First-principles data

1. bare Cu(100), surface Cu atom (bonded to 8 Cu, and to O of the adsorbate; 0.1 Å above the adsorbate-free surface's top heavy atom; one of 4 alike) beside reacted N2O (split into N2 (on Cu) and O (on Cu)), coverage 0.99 per nm²: PBEsol ΔSCF on r²SCAN+rVV10 geometries (remark: other products may be lower) Cu 2p3/2 binding energy (referenced to the Fermi level, calibrated to one measured line) 932.36 eV, Cu 2p3/2 relative binding energy (substrate line set to zero) -0.45 eV
2. amorphous In-Ga-Zn oxide (In:Ga:Zn = 2:1:3), O atom (neighbours Ga at 1.87 Å (which has 5 O), Zn at 1.97 Å (4 O), In at 2.18 Å (6 O), In at 2.49 Å (6 O)), defect-free, quenched sample 6, 1 eV broadening, energy scale calibrated to ZnO's measured peak: LAK with a full core hole on r²SCAN geometries (remark: such values missed their lab check; a learned potential made the glass) O K-edge absorption threshold (taken at a cross-section of 0.25 Mb) 531.60 eV, O K-edge XAS centroid (528–548 eV) 539.09 eV, 1st peak energy in O K-XANES (of 5 peaks) 534.6 eV, O K-edge absorption peak energy (2nd of 5 peaks) 537.4 eV, O K-edge absorption peak energy (3rd of 5 peaks) 540.6 eV, position of the 4th of 5 absorption peaks at the O K edge 543.8 eV